DFT results

## scheelite-type yttrium orthovanadate
DFT-PBEsol results
calculated min. direct gap: 2.774 eV
experiment: YVO4 (I41/amd): band gap = 3.8 eV

## α-tellurium dioxide (101) surface (P41212, no. 92), 8.1 Å thick film
DFT-HSE06 results
remark: doubtful: it includes the strain energy of another functional's geometry
E_surf: 0.29 J/m²